Simulation summary

clean Ru(0001), surface Ru atom (bonded to H and 9 Ru, and to C of the adsorbate; 0.1 Å above the adsorbate-free surface's top heavy atom; one of 2 alike) beside reacted SiH3(NEt2) (split into C4H10NSi (on Ru) and 3 × H (on Ru)), coverage 0.99 per nm² / r2SCAN ΔSCF on r2SCAN+rVV10 geometries (remark: its lab check passed, but had no case like this; other products may be lower) / Ru 3d5/2 core-level binding energy relative to E_F (calibrated against one experimental peak): 279.80 eV / Ru 3d5/2 chemical shift referenced to the substrate's own Ru 3d5/2 line: -0.19 eV / initial-state contribution to the Ru 3d5/2 core-level shift relative to the substrate peak: -0.16 eV / ΔBE_final(Ru 3d5/2) vs. substrate peak: -0.03 eV